First-principles data

crystal & space group & method & result & measured \\
\hline
Cu6Sb5Sr2 & No. 139 & r2SCAN & strontium electric field gradient (Vzz) 0.15 ×10²¹ V/m²; EFG asymmetry parameter η at the Sr site 0.00; Sr quadrupolar coupling constant CQ (absolute value) 1.09 MHz; frequency of the uppermost Sr NQR line 0.182 MHz & - \\
FeCoAs4 & P2/m & r2SCAN & Fe 3d projected DOS at the Fermi level (states/eV per Fe atom) 0.26; Co 3d projected DOS at the Fermi level (states/eV per Co atom) 0.14; As 4s projected DOS at the Fermi level (states/eV per As atom) 0.007; As 4p projected DOS at the Fermi level (states/eV per As atom) 0.067 & - \\
Ba4ClO18Os6 & No. 197 & r2SCAN & average Bader volume of Ba 23.0 Å3; average Bader volume of Os 10.6 Å3; average Bader volume of O 12.6 Å3; average Bader volume of Cl 29.9 Å3 & - \\
Ca2BiPtO6 & P21/c & HSE06 & magnitude of the largest O magnetic moment within atomic spheres 0.13 μB; magnitude of the largest Pt magnetic moment within atomic spheres 0.10 μB & - \\
CrSe6V3 & No. 2 & r2SCAN & elastic constant C24 -2.8 GPa; elastic constant C25 -3.3 GPa; elastic constant C26 -0.6 GPa; elastic constant C34 -5.3 GPa; elastic constant C35 -0.5 GPa; elastic constant C36 0.2 GPa & - \\
Cr2TiW & No. 225 & r2SCAN & Im ε_inter at ħω = 0.5 eV 37; Im ε_inter at ħω = 0.75 eV 20; Im ε_inter at ħω = 1 eV 9.7; Im ε_inter at ħω = 1.25 eV 9.3; Im ε_inter at ħω = 1.5 eV 14; Im ε_inter at ħω = 2 eV 27 & - \\
4H-ZnSe & P63mc & HSE06 & calculated band gap Eg 2.44 eV & ZnSe (cubic, F-43m): band gap 2.8 eV \\
F6Hg2OZn2 & No. 227 & r2SCAN & EFG asymmetry parameter η at the F site 0.83 & - \\
Ca4Ge6Pt7 & No. 229 & r2SCAN & plasma energy 2.80 eV; Fermi velocity vF (rms) 3.48 ×10⁵ m/s; bulk resistivity × electron mean free path 25.1 ×10⁻¹⁶ Ω m² & - \\
CoFe7 & No. 12 & r2SCAN & avg. Bader charge (Fe) 0.04 e; avg. Bader charge (Co) -0.27 e & - \\
Cs3Rb2KH6 & C2/m & r2SCAN+SOC & r2SCAN band gap with spin-orbit coupling 2.83 eV & - \\
ScNbCoRu & F-43m & r2SCAN & closest Nb–Co contact distance 2.72 Å; closest Sc–Co contact distance 2.72 Å; closest Sc–Ru contact distance 2.72 Å & - \\
Br2CrF2 & No. 65 & r2SCAN+U+rVV10 & average Bader volume of Cr 8.4 Å3; average Bader volume of Br 31.0 Å3; average Bader volume of F 13.7 Å3 & - \\
Ni3Mn2W(PO4)6 & P1 & r2SCAN+U & E_hull 110 meV/atom; volumetric mass density 3.93 g/cc & - \\
Hf2Na2S6Zr & No. 12 & r2SCAN & optical reflectivity R at 450 nm 29 %; optical reflectivity R at 550 nm 15 %; optical reflectivity R at 633 nm 10 %; optical reflectivity R at 650 nm 9 % & - \\
Cr3Pt12In & P4/mmm & r2SCAN & closest Cr–Pt contact distance 2.74 Å; minimum Pt–Pt interatomic distance 2.74 Å; closest Pt–In contact distance 2.78 Å & - \\